{"compound": "MoMn2Si", "space_group": "No. 225", "method": "DFT-PBEsol", "bulk elastic modulus [GPa]": 285}
{"compound": "InCu6", "space_group": "No. 123", "method": "DFT-r2SCAN", "formation energy [eV per atom]": 0.0}
{"compound": "MoMn4Fe3", "space_group": "R-3m", "system": "(10-11) surface", "method": "DFT-r2SCAN", "specific surface energy [J m⁻²]": 2.0}
{"compound": "SrCu2F6", "space_group": "Pnma", "method": "DFT-r2SCAN", "atomic volume [Å3/atom]": 13}
{"compound": "LuNiO2", "space_group": "C2/m", "method": "r2SCAN+U", "maximum local magnetic moment [Bohr magnetons]": 0.95, "spontaneous magnetization [T]": 0.00, "energy of the lowest non-ferromagnetic order relative to the ferromagnetic state [meV per magnetic atom]": -4}
{"compound": "Ga2Ge3Bi5", "space_group": "No. 166", "method": "r2SCAN+rVV10", "atomic volume [Å3/atom]": 31}
{"compound": "PbCu2O3", "space_group": "Cmme", "method": "DFT-r2SCAN", "D_calc [g/cm^3]": 8.24, "signed distance to the hull of all other phases (positive above) [meV/atom]": 33, "atomization energy per atom [eV per atom]": 4.08}
{"compound": "MoVO3", "space_group": "No. 161", "method": "r2SCAN+U", "formation energy [eV per atom]": -2.2}